Simulation summary

With r2SCAN meta-GGA, we obtain for an orthorhombic yttrium fluoride(010) slab a γ_surf of 0.65 J/m2.

With GGA-PBEsol, we obtain for a spinel lithium molybdate(310) slab a γ_surf of 0.47 J/m2.